When gaseous TiFCl3 (name: trichlorofluorotitanium) is calculated with G0W0@ωB97X-D3(BJ)//ωB97X-D3(BJ) (remark: not checked against measurements), the binding energy of occupied level 1, counted from the highest, with levels of like energy grouped is 12.1 eV, the binding energy of occupied level 2, counted from the highest, with levels of like energy grouped is 12.4 eV, the binding energy of occupied level 3, counted from the highest, with levels of like energy grouped is 13.2 eV, the binding energy of occupied level 4, counted from the highest, with levels of like energy grouped is 13.7 eV, the binding energy of occupied level 5, counted from the highest, with levels of like energy grouped is 14.1 eV and the binding energy of occupied level 6, counted from the highest, with levels of like energy grouped is 16.0 eV.
We ran G0W0@ωB97X-D3(BJ)//ωB97X-D3(BJ) on gaseous Ru(N2) (name: (dinitrogen)ruthenium) (remark: not checked against measurements) and found that its binding energy of occupied level 1, counted from the highest, with levels of like energy grouped is 6.7 eV, its binding energy of occupied level 2, counted from the highest, with levels of like energy grouped is 7.1 eV, its binding energy of occupied level 3, counted from the highest, with levels of like energy grouped is 7.4 eV, its binding energy of occupied level 4, counted from the highest, with levels of like energy grouped is 7.7 eV, its binding energy of occupied level 5, counted from the highest, with levels of like energy grouped is 7.9 eV and its binding energy of occupied level 6, counted from the highest, with levels of like energy grouped is 8.4 eV.
We ran G0W0@ωB97X-D3(BJ)//ωB97X-D3(BJ) on gaseous WHF4 (name: tetrafluorohydridotungsten) (remark: not checked against measurements) and found that its binding energy of occupied level 1, counted from the highest, with levels of like energy grouped is 9.4 eV, its binding energy of occupied level 2, counted from the highest, with levels of like energy grouped is 13.9 eV, its binding energy of occupied level 3, counted from the highest, with levels of like energy grouped is 14.1 eV, its binding energy of occupied level 4, counted from the highest, with levels of like energy grouped is 14.8 eV, its binding energy of occupied level 5, counted from the highest, with levels of like energy grouped is 14.9 eV and its binding energy of occupied level 6, counted from the highest, with levels of like energy grouped is 15.1 eV.
When gaseous GeCl3(SMe) (name: trichloro(methanethiolato)germane) is calculated with G0W0@ωB97X-D3(BJ)//ωB97X-D3(BJ), the binding energy of occupied level 1, counted from the highest, with levels of like energy grouped is 10.1 eV, the binding energy of occupied level 2, counted from the highest, with levels of like energy grouped is 11.5 eV, the binding energy of occupied level 3, counted from the highest, with levels of like energy grouped is 12.0 eV, the binding energy of occupied level 4, counted from the highest, with levels of like energy grouped is 12.1 eV, the binding energy of occupied level 5, counted from the highest, with levels of like energy grouped is 12.6 eV and the binding energy of occupied level 6, counted from the highest, with levels of like energy grouped is 13.0 eV.